Simulation summary

3C-carborundum (space group F-43m, cubic), Cu atom occupying a Si lattice site (Cu_Si), 3C polytype, charge 0, spin 3/2, about Td symmetry, nucleus: Si with 4 C at 1.89 Å, 5.34 Å from the atom with the most spin, mean of 12 alike by PBEsol on HSE06 geometries (remark: the isotropic part lacks core polarization) -> isotropic ²⁹Si hyperfine coupling a 0.88 MHz, axial ²⁹Si hyperfine coupling b (A∥ = a + 2b) -0.10 MHz
elemental silicon-I, Ti interstitial (Ti_i), charge 0, spin 1, about C3v symmetry, nucleus: Si with 4 Si at 2.33 to 2.41 Å and 1 Ti at 2.47 Å, 2.47 Å from the atom with the most spin, mean of 3 alike by PBEsol on HSE06 geometries (remark: the ground state is unsure; rough, as it's sensitive to the k-mesh; the isotropic part lacks core polarization) -> isotropic ²⁹Si hyperfine coupling a -6.99 MHz, axial ²⁹Si hyperfine coupling b (A∥ = a + 2b) -0.56 MHz